Calculations on GdSiTe₃ (R-3, no. 148) with r²SCAN+rVV10 yield a m_e* (DOS) of 2.9 m_e, a conduction band effective density of states N_c at room temperature of 1.3e+20 per cm³, a ΔE to next CB (same spin) of 0.16 eV, a hole effective mass of 1.4 m_e, a hole density-of-states effective mass of 2.9 m_e and an effective DOS N_v (T = 300 K) of 1.2e+20 per cm³.

Calculations on IrNiCa₂O₆ (C2/m, no. 12) with r²SCAN+U yield a m_e* (DOS) of 4.6 m_e, a conduction band effective density of states N_c at room temperature of 2.5e+20 per cm³, a ΔE to next CB (same spin) of 0.11 eV, a hole effective mass of 2.2 m_e, a hole density-of-states effective mass of 2.8 m_e and an effective DOS N_v (T = 300 K) of 1.2e+20 per cm³.

Calculations on RuSbAs (Pmn21) with r²SCAN yield a m_e* (DOS) of 1.4 m_e, a conduction band effective density of states N_c at room temperature of 4.2e+19 per cm³, an E_CB2 − E_CB1 of 0.47 eV, a hole effective mass of 0.85 m_e, a hole density-of-states effective mass of 2.0 m_e and an effective DOS N_v (T = 300 K) of 7.3e+19 per cm³.

With r²SCAN+rVV10, we obtain for C₈H₂₄Cl₂N₄ (P2₁/c, no. 14) a m_e* (DOS) of 2.0 m_e, a conduction band effective density of states N_c at room temperature of 7.1e+19 per cm³, an E_CB2 − E_CB1 of 0.00 eV, a hole effective mass of 5.6 m_e, a hole density-of-states effective mass of 12 m_e and an effective DOS N_v (T = 300 K) of 9.9e+20 per cm³.